Simulation summary

r²SCAN predicts that an In atom (bonded to 5 O; 3.52 Å from the defect) at an O vacancy holding one H (charge +1; as H on metal; the missing O was bonded to 1 In, 1 Ga and 1 Zn; nearest metals In at 1.9 Å, Ga at 2.3 Å, Zn at 2.4 Å, In at 2.8 Å and In at 3.4 Å) in InGaZnO4 in the amorphous phase (remark: not checked against measurements; a learned potential made the glass; without the cell's charged background, about 0.2 eV higher per unit of positive charge; with the core hole its sign may differ) has an In 1s binding energy shift without final-state effects, relative to the In average in the defect-free film of 0.21 eV and an In 1s binding energy shift in the initial-state approximation, relative to the same atom without the defect of 0.05 eV.